First-principles data

amorphous GaZnO_x (Ga/Zn = 1/1), O atom (bonded to 1 Ga and 2 Zn at 1.79 to 1.95 Å), melt-quench model no. 3, without defects by r²SCAN with semicore states (remark: such values missed their lab check; a learned potential made the glass) -> electric quadrupole coupling constant C_Q of the O-17 nucleus 4.17 MHz
amorphous GaZnO_x (Ga/Zn = 2/1), O atom (bonded to 2 Ga and 1 Zn at 1.82 to 2.11 Å), melt-quench model no. 3, without defects by r²SCAN with semicore states (remark: such values missed their lab check; a learned potential made the glass) -> electric quadrupole coupling constant C_Q of the O-17 nucleus 5.65 MHz
amorphous In-Ga-Zn oxide (In:Ga:Zn = 2:3:1), O atom (bonded to 1 Ga and 2 Zn at 1.79 to 2.01 Å), defect-free, quenched sample 8 by LAK on r²SCAN geometries (remark: such values missed their lab check; a learned potential made the glass) -> electric quadrupole coupling constant C_Q of the O-17 nucleus 4.63 MHz
amorphous InZnO_x (In/Zn = 1/2), O atom (bonded to 3 In and 1 Zn at 1.99 to 2.47 Å), melt-quench model no. 3, without defects by LAK on r²SCAN geometries (remark: such values missed their lab check; a learned potential made the glass) -> electric quadrupole coupling constant C_Q of the O-17 nucleus 1.00 MHz
amorphous In-Ga-Zn-O (In:Ga:Zn = 1:3:6), O atom (bonded to 2 Ga and 1 Zn; 1.85 Å from the defect) at interstitial H (charge +1; as a hydroxyl; nearest metals Zn at 2.4 Å, Zn at 2.4 Å, Zn at 2.5 Å, In at 2.8 Å and Ga at 2.8 Å) by LAK on r²SCAN geometries (remark: such values missed their lab check; a learned potential made the glass; includes a lasting rearrangement of the glass) -> electric quadrupole coupling constant C_Q of the O-17 nucleus 3.45 MHz
amorphous In-Ga-Zn-O (In:Ga:Zn = 2:1:1), O atom (of a hydroxyl; neighbours Zn at 2.02 Å (which has 4 O), In at 2.11 Å (6 O); H at 0.973 Å; 0.97 Å from the defect) at interstitial H (charge -1; as a hydroxyl; nearest metals Zn at 2.6 Å, Ga at 2.7 Å, In at 2.7 Å, In at 2.7 Å and Zn at 3.1 Å) by LAK on r²SCAN geometries (remark: such values missed their lab check; a learned potential made the glass; it may ionize in a larger cell; metals trap two of the electrons, and in HSE06 such forms are almost never as stable as charge +1; the sign means little, as η is near 1) -> electric quadrupole coupling constant C_Q of the O-17 nucleus -6.41 MHz, η (EFG) 0.92
amorphous InZnO_x (In/Zn = 2/1), O atom (bonded to 3 In and 1 Zn; 2.87 Å from the defect) at an O vacancy (charge +2; the missing O was bonded to 4 In; nearest metals In at 2.3 Å, In at 2.4 Å, In at 2.5 Å, In at 2.8 Å and Zn at 3.4 Å) by r2SCAN (remark: such values missed their lab check; a learned potential made the glass) -> electric quadrupole coupling constant C_Q of the O-17 nucleus -3.55 MHz, η (EFG) 0.18
amorphous In-Ga oxide (In:Ga = 2:1), O atom (bonded to 1 In and 2 Ga at 1.84 to 2.10 Å), defect-free, quenched sample 3 by LAK on r²SCAN geometries (remark: such values missed their lab check; a learned potential made the glass) -> electric quadrupole coupling constant C_Q of the O-17 nucleus 4.36 MHz
amorphous In-Ga-Zn-O (In:Ga:Zn = 2:1:3), O atom (bonded to 2 In, 1 Ga and 1 Zn; 2.44 Å from the defect) at interstitial H (charge -1; as H on metal; nearest metals Zn at 1.9 Å, In at 1.9 Å, Zn at 2.1 Å, Zn at 2.2 Å and In at 3.4 Å) by HSE06 on r²SCAN geometries (remark: such values missed their lab check; a learned potential made the glass; usually not the lowest form at this charge; includes a lasting rearrangement of the glass) -> electric quadrupole coupling constant C_Q of the O-17 nucleus -3.42 MHz
amorphous InZnO_x (In/Zn = 1/3), O atom (bonded to 1 In and 3 Zn; 3.06 Å from the defect) at an O vacancy holding one H (charge -1; as H on metal; the missing O was bonded to 1 In and 3 Zn; nearest metals Zn at 1.5 Å, Zn at 1.9 Å, In at 2.2 Å, Zn at 2.7 Å and Zn at 2.9 Å) by LAK on r²SCAN geometries (remark: such values missed their lab check; a learned potential made the glass; it may ionize in a larger cell; metals trap two of the electrons, and in HSE06 such forms are almost never as stable as charge +1) -> electric quadrupole coupling constant C_Q of the O-17 nucleus -2.90 MHz
amorphous GaZnO_x (Ga/Zn = 5/1), O atom (bonded to 3 Ga; 2.39 Å from the defect) at an O vacancy holding two H (charge 0; as two H on metals; the missing O was bonded to 3 Ga; nearest metals Ga at 1.7 Å, Ga at 1.9 Å, Ga at 2.1 Å, Zn at 2.9 Å and Ga at 3.0 Å) by HSE06 on r²SCAN geometries (remark: such values missed their lab check; a learned potential made the glass) -> electric quadrupole coupling constant C_Q of the O-17 nucleus 4.77 MHz
amorphous In-Ga-Zn-O (In:Ga:Zn = 1:1:2), O atom (bonded to 1 In, 1 Ga and 2 Zn; 3.17 Å from the defect) at an O vacancy holding one H (charge -1; as H on metal; the missing O was bonded to 2 In and 2 Zn; nearest metals Zn at 1.9 Å, In at 2.1 Å, Zn at 2.7 Å, In at 3.0 Å and Ga at 3.2 Å) by HSE06 on r²SCAN geometries (remark: such values missed their lab check; a learned potential made the glass; metals trap two of the electrons, and in HSE06 such forms are almost never as stable as charge +1) -> electric quadrupole coupling constant C_Q of the O-17 nucleus -4.26 MHz
amorphous InGaO_x (In/Ga = 1/2), O atom (bonded to 2 In and 1 Ga; 2.77 Å from the defect) at an O vacancy (charge 0; the missing O was bonded to 2 Ga; nearest metals Ga at 1.6 Å, Ga at 1.7 Å, Ga at 2.6 Å, In at 3.3 Å and In at 3.5 Å) by LAK on r²SCAN geometries (remark: such values missed their lab check; a learned potential made the glass) -> electric quadrupole coupling constant C_Q of the O-17 nucleus 4.80 MHz
amorphous In-Ga-Zn oxide (In:Ga:Zn = 2:1:2), O atom (bonded to 2 In and 2 Zn; to 2 In and 1 Zn without the defect; 3.06 Å from the defect) at an O vacancy holding one H (charge +1; as H on metal; the missing O was bonded to 1 In, 1 Ga and 1 Zn; nearest metals Ga at 1.7 Å, In at 2.3 Å, Zn at 2.4 Å, In at 3.3 Å and Zn at 3.3 Å) by LAK on r²SCAN geometries (remark: such values missed their lab check; a learned potential made the glass) -> electric quadrupole coupling constant C_Q of the O-17 nucleus -1.95 MHz
amorphous InGaO_x (In/Ga = 1/1), O atom (bonded to 4 In; 3.28 Å from the defect) at an O vacancy (charge 0; the missing O was bonded to 3 In and 1 Ga; nearest metals Ga at 1.6 Å, In at 2.1 Å, In at 2.3 Å, In at 2.6 Å and In at 3.2 Å) by LAK on r²SCAN geometries (remark: such values missed their lab check; a learned potential made the glass; the sign means little, as η is near 1) -> electric quadrupole coupling constant C_Q of the O-17 nucleus 2.74 MHz
amorphous In-Ga-Zn oxide (In:Ga:Zn = 3:2:1), O atom (bonded to 1 In and 2 Zn; 3.25 Å from the defect) at interstitial H (charge -1; as H on metal; nearest metals Ga at 1.6 Å, In at 2.3 Å, Zn at 2.7 Å, In at 2.8 Å and In at 3.3 Å) by LAK on r²SCAN geometries (remark: such values missed their lab check; a learned potential made the glass; usually not the lowest form at this charge) -> electric quadrupole coupling constant C_Q of the O-17 nucleus 5.93 MHz
amorphous In-Ga-Zn-O (In:Ga:Zn = 1:3:2), O atom (bonded to 1 In, 1 Ga and 1 Zn; 3.79 Å from the defect) at an O vacancy with one H 2.5 Å away (charge -1; as H on metal; the missing O was bonded to 2 In, 1 Ga and 1 Zn; the metals nearest to the vacant site are In at 1.8 Å, In at 1.9 Å, Ga at 2.3 Å, Zn at 2.5 Å and Zn at 3.7 Å) by HSE06 on r²SCAN geometries (remark: such values missed their lab check; a learned potential made the glass; metals trap two of the electrons, and in HSE06 such forms are almost never as stable as charge +1) -> electric quadrupole coupling constant C_Q of the O-17 nucleus 4.14 MHz
amorphous GaZnO_x (Ga/Zn = 1/5), O atom (bonded to 4 Zn at 1.93 to 2.02 Å), melt-quench model no. 5, without defects by LAK on r²SCAN geometries (remark: such values missed their lab check; a learned potential made the glass) -> electric quadrupole coupling constant C_Q of the O-17 nucleus 1.83 MHz
amorphous-phase Ga2O3, O atom (bonded to 3 Ga; 2.48 Å from the defect) at an O vacancy holding one H (charge -1; as H on metal; the missing O was bonded to 3 Ga; nearest metals Ga at 1.9 Å, Ga at 2.0 Å, Ga at 2.2 Å, Ga at 3.0 Å and Ga at 3.2 Å) by r2SCAN (remark: such values missed their lab check; a learned potential made the glass; metals trap two of the electrons) -> electric quadrupole coupling constant C_Q of the O-17 nucleus 4.96 MHz, η (EFG) 0.83
amorphous InZnO_x (In/Zn = 5/1), O atom (bonded to 4 In; 3.31 Å from the defect) at an O vacancy holding two H (charge +2; as one H on metal and a hydroxyl; the missing O was bonded to 3 In; nearest metals In at 2.0 Å, In at 2.1 Å, In at 2.3 Å, Zn at 3.4 Å and In at 3.6 Å) by HSE06 on r²SCAN geometries (remark: such values missed their lab check; a learned potential made the glass) -> electric quadrupole coupling constant C_Q of the O-17 nucleus 3.06 MHz
amorphous InZnO_x (In/Zn = 1/1), O atom (bonded to 2 In and 2 Zn; 2.87 Å from the defect) at an O vacancy holding two H (charge 0; as two H on metals; the missing O was bonded to 3 In; nearest metals In at 1.9 Å, In at 2.3 Å, In at 2.4 Å, Zn at 3.2 Å and Zn at 3.3 Å) by r2SCAN (remark: such values missed their lab check; a learned potential made the glass; includes a lasting rearrangement of the glass) -> electric quadrupole coupling constant C_Q of the O-17 nucleus 1.97 MHz, η (EFG) 0.69
amorphous In-Ga-Zn-O (In:Ga:Zn = 1:1:4), O atom (bonded to 1 In and 3 Zn; to 1 In and 2 Zn without the defect; 2.78 Å from the defect) at interstitial H (charge -1; as a hydroxyl; nearest metals Ga at 2.5 Å, Zn at 2.6 Å, Zn at 2.6 Å, Zn at 2.9 Å and Ga at 2.9 Å) by LAK on r²SCAN geometries (remark: such values missed their lab check; a learned potential made the glass; it may ionize in a larger cell; metals trap two of the electrons, and in HSE06 such forms are almost never as stable as charge +1) -> electric quadrupole coupling constant C_Q of the O-17 nucleus -1.79 MHz
amorphous GaZnO_x (Ga/Zn = 1/2), O atom (bonded to 1 Ga and 3 Zn; 2.43 Å from the defect) at an O vacancy holding one H (charge -1; as H on metal; the missing O was bonded to 1 Ga and 3 Zn; nearest metals Zn at 1.8 Å, Zn at 1.9 Å, Ga at 2.3 Å, Zn at 2.4 Å and Zn at 3.3 Å) by HSE06 on r²SCAN geometries (remark: such values missed their lab check; a learned potential made the glass; metals trap two of the electrons, and in HSE06 such forms are almost never as stable as charge +1; includes a lasting rearrangement of the glass) -> electric quadrupole coupling constant C_Q of the O-17 nucleus -2.97 MHz
amorphous In-Ga-Zn oxide (In:Ga:Zn = 3:1:1), O atom (bonded to 2 In and 1 Ga; to 3 In and 1 Ga without the defect; 2.31 Å from the defect) at an O vacancy (charge +2; the missing O was bonded to 2 In and 1 Ga; nearest metals Ga at 2.1 Å, In at 2.2 Å, In at 2.3 Å, In at 3.2 Å and Zn at 3.3 Å) by r2SCAN (remark: such values missed their lab check; a learned potential made the glass; includes a lasting rearrangement of the glass) -> electric quadrupole coupling constant C_Q of the O-17 nucleus 4.80 MHz, η (EFG) 0.34
amorphous InGaO_x (In/Ga = 3/1), O atom (bonded to 4 In; 3.48 Å from the defect) at an O vacancy holding one H (charge -1; as H on metal; the missing O was bonded to 4 In; nearest metals In at 2.0 Å, In at 2.3 Å, In at 2.3 Å, In at 2.3 Å and In at 3.6 Å) by HSE06 on r²SCAN geometries (remark: such values missed their lab check; a learned potential made the glass; it may ionize in a larger cell; metals trap two of the electrons, and in HSE06 such forms are almost never as stable as charge +1) -> electric quadrupole coupling constant C_Q of the O-17 nucleus -2.45 MHz
amorphous In-Ga-Zn-O (In:Ga:Zn = 1:4:1), O atom (neighbours Ga at 1.80 Å (which has 4 O), Ga at 2.00 Å (5 O), In at 2.15 Å (6 O); 3.67 Å from the defect) at an O vacancy holding one H (charge -1; as H on metal; the missing O was bonded to 1 In, 2 Ga and 1 Zn; nearest metals Ga at 1.7 Å, Zn at 2.1 Å, In at 2.3 Å, Ga at 2.6 Å and Ga at 3.4 Å) by HSE06 on r²SCAN geometries (remark: such values missed their lab check; a learned potential made the glass; metals trap two of the electrons, and in HSE06 such forms are almost never as stable as charge +1; includes a lasting rearrangement of the glass; the sign means little, as η is near 1) -> electric quadrupole coupling constant C_Q of the O-17 nucleus -5.23 MHz, η (EFG) 0.93
amorphous In-Ga-Zn oxide (In:Ga:Zn = 1:2:1), O atom (bonded to 1 In and 2 Ga; 3.83 Å from the defect) at an O vacancy (charge 0; the missing O was bonded to 2 Ga and 1 Zn; nearest metals Zn at 1.6 Å, Ga at 1.7 Å, Ga at 2.3 Å, Ga at 2.8 Å and Zn at 3.7 Å) by r2SCAN (remark: such values missed their lab check; a learned potential made the glass) -> electric quadrupole coupling constant C_Q of the O-17 nucleus 5.41 MHz, η (EFG) 0.14
amorphous InZnO_x (In/Zn = 1/5), O atom (bonded to 2 In and 3 Zn; 3.85 Å from the defect) at an O vacancy holding one H (charge +1; as H on metal; the missing O was bonded to 2 In and 2 Zn; nearest metals Zn at 1.9 Å, In at 2.2 Å, In at 2.4 Å, Zn at 2.7 Å and Zn at 3.6 Å) by HSE06 on r²SCAN geometries (remark: such values missed their lab check; a learned potential made the glass) -> electric quadrupole coupling constant C_Q of the O-17 nucleus -1.10 MHz
amorphous-phase In2O3, O atom (bonded to 4 In; 3.09 Å from the defect) at an O vacancy with one H 2.1 Å away (charge -1; as H on metal; the missing O was bonded to 3 In; the metals nearest to the vacant site are In at 1.6 Å, In at 1.8 Å, In at 2.1 Å, In at 3.6 Å and In at 3.8 Å) by HSE06 on r²SCAN geometries (remark: such values missed their lab check; a learned potential made the glass; it may ionize in a larger cell; metals trap two of the electrons, and in HSE06 such forms are almost never as stable as charge +1) -> electric quadrupole coupling constant C_Q of the O-17 nucleus -2.06 MHz
low-density amorphous InGaZnO4 (4.75 g/cm³), O atom (bonded to 1 In and 2 Ga; 3.60 Å from the defect) at two interstitial H from a split H2 (charge 0; as one H on metal and a hydroxyl; the metals nearest to either H are Zn at 1.6 Å, Ga at 2.5 Å, Zn at 2.5 Å, Ga at 3.2 Å and In at 3.7 Å) by HSE06 on r²SCAN geometries (remark: such values missed their lab check; a learned potential made the glass) -> electric quadrupole coupling constant C_Q of the O-17 nucleus 5.87 MHz